| crystal | symmetry | system | theory | remark | result |
|---|---|---|---|---|---|
| Al$_7$P$_2$As$_2$Sb$_3$ | #160 | - | r2SCAN | - | density 3.655 g/cm³; mean distance to the nearest neighbour 2.476 Å; lattice constant a 4.122 Å; lattice constant c 70.94 Å; mean distance from the Al site to its 4 nearest neighbours 2.530 Å |
| AlGa$_3$N$_2$P$_2$ | #8 | +0.75% uniaxial strain along [010] | PET-OMat-S+D3(BJ) (machine-learned potential) | - | lowest optical phonon at the zone centre (negative if imaginary) 82.42 cm⁻¹ |
| MoW$_2$Ta$_2$ | #107 | +2% uniaxial strain along [100] | SevenNet-l3i5 (machine-learned potential) | - | volume 16.8 Å³ per atom |
| InAlBaO$_4$ | #173 | - | TASK | - | electron effective mass 0.51 electron masses |
| SrBa$_3$Ge$_2$Se$_8$ | #6 | - | LDA | doubtful: it includes the strain energy of another functional's geometry | energy of mixing from Ba2GeSe4 and Sr2GeSe4 in the P21/m structure -1.999 meV/atom |
| NaLi3Sn2O6 | P1 | - | r2SCAN | - | formation energy -1.93 eV per atom |
| In$_2$SbTe | #123 | - | r2SCAN | - | volume 29.0 Å³ per atom |
| Mg$_2$NaCsSbAs | #44 | - | r²SCAN+rVV10 | - | electron effective mass 0.17 electron masses |
| Nb5Cr | Cmmm | at 15 GPa | r2SCAN | - | longest distance from Cr to its first shell of neighbours 2.781 Å; change in volume -7.005 % |
| InGa3AsSb3 | Pm | - | PBEsol | - | bulk modulus 51 GPa |
| Cs6OSe2 | P-3m1 | - | PBEsol | - | bulk modulus 17 GPa |
| Au$_2$Pd$_3$La | #191 | - | LDA | - | density of states within about 0.4 eV of the Fermi level 0.471 states/eV per atom |
| Ti$_3$N$_2$O$_3$ | #63 | - | r2SCAN | without LO-TO splitting | highest zone-center phonon 742 cm⁻¹ |
| NaCaP | F-43m | - | PBEsol | - | lowest optical phonon at the zone centre (negative if imaginary) 205.3 cm⁻¹; mean electronic relative permittivity 6.088; long-wavelength refractive index (mean over directions) 2.467; birefringence (extraordinary less ordinary index) 0.000 |
| SnCaBa$_2$Se$_4$ | #10 | - | GAM | - | mean electronic relative permittivity 6.920; long-wavelength refractive index (mean over directions) 2.631 |
| Mg$_3$CdS$_3$Se | #25 | - | PBEsol+D3(BJ)-ATM | - | lowest optical phonon at the zone centre (negative if imaginary) 52.63 cm⁻¹; mean electronic relative permittivity 4.752; long-wavelength refractive index (mean over directions) 2.180 |
| ZrRuI6 | P31m | - | rVV10 | - | computed band gap 1.00 eV |
| RuMgAs | #129 | - | PBEsol | - | resistivity times mean free path, ρλ (in the basal plane) 10.49 10⁻¹⁶ Ω m²; resistivity times mean free path, ρλ (along c) 28.53 10⁻¹⁶ Ω m²; Poisson's ratio (Hill average) 0.330; longitudinal speed of sound in a polycrystal 5.022 km/s; transverse speed of sound in a polycrystal 2.531 km/s; elastic Debye temperature 329.3 K |
| ordered Ga$_{0.5}$Al$_{0.5}$Sb | #160 | -1.2% biaxial strain in the (0001) plane | LDA | - | computed band gap 0.29 eV |
| Ga3P2As | Pmm2 | - | r²SCAN50 | - | computed band gap 4.12 eV |
| ordered Mg$_{0.4}$Cd$_{0.6}$Se | #119 | +1% biaxial strain in the (001) plane, other dimensions held | DD-r²SCANH | - | computed band gap 2.74 eV |
| Hf$_2$YN$_3$ | #139 | - | LDA (VWN) | - | density of states within about 0.2 eV of the Fermi level 0.244 states/eV per atom |
| PbGe3 | R3m | - | PET-MAD-S 1.6 (machine-learned potential) | - | volume 27.6 Å³ per atom |
| Li$_2$CaAs$_2$ | #164 | - | MACE-MPA-0 (machine-learned potential) | - | formation energy -0.58 eV per atom |